Simulation summary

BeCu2SiS4 [Aem2]
functional: DFT-r2SCAN
energy per atom referenced to the I-42m atomic arrangement: -19.51 meV per atom

CaZnAsI [R-3m], +5.4% shear strain between [1-100] and [0001]
functional: r²SCAN+D3(BJ)
direction-averaged hole mass m_h (harmonic mean): 0.320 mₑ
E_strain: 1.470 meV per atom
shear stress: 0.205 GPa

rhombohedral Li7TaO6 [R3]
functional: DFT-HSE06
strong-absorption edge at α = 10 × 10⁴ cm⁻¹: 6.437 eV
reflectance at 589 nm: 7.822 %
n at 589 nm: 1.776
extinction coefficient k at 589 nm: 0.000
n at 193 nm: 2.593
extinction coefficient k at 193 nm: 0.121

Ge3S4Te2 [P3m1], +1% biaxial strain in the (0001) plane
functional: r²SCAN+D3(BJ)
density of states within about 0.2 eV of the Fermi energy: 0.503 states/eV per atom
E_strain: 2.289 meV per atom

beta-PbO2 [P42/mnm], +4.5% shear strain between [001] and [110]
functional: DFT-r2SCAN
E_strain: 4.280 meV per atom
shear stress: 2.152 GPa

tetragonal Li2PbGeSe4 [I-42m]
functional: AM05
bulk elastic modulus: 40 GPa

rhombohedral CdHfO3 (cadmium hafnate) [R-3]
functional: DFT-PBEsol
E_f: -2.61 eV per atom

tetragonal TiTaNiCu2 [P4/nmm], ε_biax = -3.6% in the (110) plane
functional: DFT-r2SCAN
lattice constant a: 3.119 Å
length of lattice vector c: 13.45 Å
ρ: 10.54 g/cm³
average distance from each atom to its closest neighbor: 2.455 Å
smallest first-neighbour distance of nickel: 2.410 Å
longest Ni–X distance (X = first-shell neighbor): 2.639 Å

rhombohedral Ba2TlSbO6 [R-3]
functional: DFT-HSE06
remark: doubtful: the cell is unstable against strain in DFT
elastic stiffness c11: 137.6 GPa
elastic stiffness c12: 179.9 GPa
elastic stiffness c13: 88.48 GPa
elastic stiffness c33: 222.8 GPa
elastic stiffness c44: 14.65 GPa

Cs2MgPb [Cmcm]
functional: DFT-r2SCAN
cell volume per atom: 49.0 Å3/atom

orthorhombic Ca3PbH2 [Cmcm]
functional: r²SCAN+SOC
E_f: -0.73 eV per atom

orthorhombic CoCu3Ni3 [Imm2]
functional: DFT-PBEsol
ρ: 9.389 g/cm³
average distance from each atom to its closest neighbor: 2.433 Å
lattice constant a: 2.465 Å
b-axis length: 3.520 Å
length of lattice vector c: 17.36 Å
mean distance between the Cu site and its first-shell neighbors: 2.484 Å

triclinic C6H8N10O10 [P-1]
functional: r²SCAN+D3(BJ)
remark: doubtful: the cell isn't fully relaxed
computed minimum direct band gap: 2.629 eV

monoclinic C6HBr2N3O6 [C2], pressurized to 3 GPa
functional: HSE06+D3(BJ)
remark: without LO-TO splitting
highest Γ-point phonon frequency: 3279 cm-1

trigonal TiRuNi2Si5 [P3m1]
functional: DFT-r2SCAN
reflectance at 589 nm: 50.46 %
n at 589 nm: 3.980
extinction coefficient k at 589 nm: 2.708
n at 193 nm: 2.044
extinction coefficient k at 193 nm: 2.646

monoclinic Pb4H8N2S2 [C2/c]
functional: r²SCAN+rVV10
cell volume per atom: 16.1 Å3/atom

monoclinic FePSe [P2_1/c], under uniaxial strain of -0.75% in the [001] direction
functional: DFT-PBEsol
remark: doubtful: the gap is so narrow that the bands may be inverted
CBM effective mass: 1.91 mₑ

rhombohedral SrMg2As2O8 [R-3]
functional: DFT-HSE06
ρ: 4.263 g/cm³
average distance from each atom to its closest neighbor: 1.837 Å
lattice constant a: 4.984 Å
length of lattice vector c: 22.49 Å
average nearest-neighbor distance at the 12-coordinate Sr site: 2.968 Å

orthorhombic Sc4SbTe3 [Pmmm]
functional: DFT-PBEsol
cell volume per atom: 24.5 Å3/atom

cubic TaCo7 [Fm-3m]
functional: OFR2
density of states within about 0.2 eV of the Fermi energy: 0.928 states/eV per atom
spin polarization near the Fermi level: -69.34 %
maximum atom-resolved spin moment: 1.974 Bohr magnetons

triclinic C11H6ClO3P [P-1], pressurized to 1.5 GPa
functional: TASK
computed VBM–CBM gap: 2.90 eV

tetragonal MgCu2F12 [P-4m2], pressurized to 0.5 GPa
functional: PBE0
computed VBM–CBM gap: 2.31 eV

NaRhS2 [R-3m]
functional: DFT-PBEsol
direction-averaged hole mass m_h (harmonic mean): 1.346 mₑ
Voigt–Reuss–Hill shear modulus: 36.10 GPa
Young's modulus (Voigt–Reuss–Hill average): 92.82 GPa
elastic stiffness c11: 164.2 GPa
elastic stiffness c12: 55.89 GPa

trigonal HfRuCl6 [P-31m]
functional: B1WC
computed minimum direct band gap: 3.153 eV